Computed values

crystal; space group; system; method; remark; magnetic moment [Bohr magnetons per atom]
Co3PdNi2; P-6m2; -; HSE06; -; 1.3
UNI; P4/nmm; -; r2SCAN+D3(BJ); -; 0.7
MnZn12; Im-3; -; PBEsol; -; 0.2
Co2Fe3Ni3; P4mm; -; PBEsol; -; 1.5
Heusler ErAu2In (1 1 0) surface; -; 4.9-Å-thick slab; EV93; -; 0.6
orthorhombic YVO3; -; -; r2SCAN; -; 0.4
Fe2CoPtNi2 (1 1 0) surface; P4mm; 5.5-Å-thick slab; PBEsol; -; 1.6
Ru2CoNi2Al3 (11-20) surface; R3m; 10.2-Å-thick slab; BLYP; -; 0.3
MnWIr6; P-6m2; -; r2SCAN; not the ground state; 0.3
zircon-type dysprosium orthovanadate; -; -; PBE0; -; 0.8
EuFCl (1 0 0) surface; P4/nmm; 4.0-Å-thick slab; PBEsol; -; 2.3
Co2AgCu (1 0 0) surface; I4/mmm; 5.3-Å-thick slab; r2SCAN; -; 1.0